DFT results

compound, symmetry, case, theory, calculated gap between filled and empty levels [eV]
ordered Sn0.5Ge0.25Si0.25, "P3m1, no. 156", "Al at the Ge position (site 2 of 2), 1 out of 8", GGA-PBEsol, 0.000